[WC] Ga2PSb (space group No. 115), P-4m2 order with 50% unlike pairs (remark: doubtful: it includes the strain energy of another functional's geometry): energy difference ΔE with respect to the P-4m2 arrangement having 33% dissimilar-atom pairs = 3.678 meV per atom